Calculated properties

Calculations on (dimethylamino)dimethyl(octyl)silane adsorbed on amorphous SiO₂ with 4.1 OH per 100 Å² of surface (A = 2.90 nm² per cell) with r²SCAN+rVV10 (remark: crowded by its periodic images; one patch of a glass that a learned potential made; the slab has a lower form) yield a shortest distance from the molecule's N to the surface's H of 1.51 Å, a maximum Si-N bond strain in the molecule on adsorption of 4 % and a net Bader charge of the adsorbed molecule of 0.14 e.